First-principles data

Within r2SCAN+U, tetragonal Co2Sc2O7 (No. 88) is found to have a log moment slope with log volume of 1.43 and a hydrostatic bulk modulus of 229 GPa.
Within DFT-r2SCAN, cubic TiCoNiSi (No. 216) is found to have a log moment slope with log volume of 1.42 and a hydrostatic bulk modulus of 202 GPa.
Within DFT-r2SCAN, tetragonal CaY3Mg2 (No. 123) is found to have a log moment slope with log volume of -0.40 and a hydrostatic bulk modulus of 34.9 GPa.
tetragonal La4Sn2Sb (No. 122) was studied in DFT-r2SCAN, where its log moment slope with log volume equals 5.97 and its hydrostatic bulk modulus equals 50.8 GPa.